DFT results

ScCr2AlO6 (R3) by LDA+U => net magnetic moment μ 0.6 μB/atom
CoPt2Pd2 (I4/mmm), at 5 GPa by DFT-LDA => net magnetic moment μ 0.6 μB/atom
YMoNi11 (Imm2) by DFT (PBE) => net magnetic moment μ 0.0 μB/atom
Fe5Ga (P4/mmm) by r2SCAN meta-GGA => net magnetic moment μ 2.2 μB/atom
Cr2AsTe6 (P-31m), on the lattice of Cr2SbTe6 by HSE06 hybrid DFT => net magnetic moment μ 0.4 μB/atom
Gd3Se2F4 (I4/mmm), on the lattice of Gd3S2F4 by DFT (PBEsol) => net magnetic moment μ 2.3 μB/atom
MnRu3Ga4 (P4/mmm), on the lattice of MnFe3Ga4 by r2SCAN meta-GGA => net magnetic moment μ 0.3 μB/atom
Eu2PBr (R-3m), -1% uniaxial strain along [11-20] by DFT (PBEsol) => net magnetic moment μ 3.5 μB/atom
V3Re2Al (P4/mmm), on the lattice of V3Ta2Al by DFT (PBEsol) => net magnetic moment μ 0.1 μB/atom
NbCrIr6 (P4/mmm) by r2SCAN meta-GGA => net magnetic moment μ 0.2 μB/atom
SrNi2O3 (Cmmm) by r2SCAN meta-GGA (remark: doubtful) => net magnetic moment μ 0.1 μB/atom
Mg3HfTi2Pt6 (Cmmm) by AM05 => net magnetic moment μ 0.1 μB/atom
CoFe7 (Fm-3m), on the lattice of CoCu7 by r2SCAN meta-GGA => net magnetic moment μ 2.7 μB/atom
CoNi3Al2 (P4mm) by DFT-LDA => net magnetic moment μ 0.0 μB/atom
Ni2CrTaO6 (R3) by HSE06 hybrid DFT => net magnetic moment μ 0.3 μB/atom
MnAg2Sn (Fm-3m) by AM05 => net magnetic moment μ 1.0 μB/atom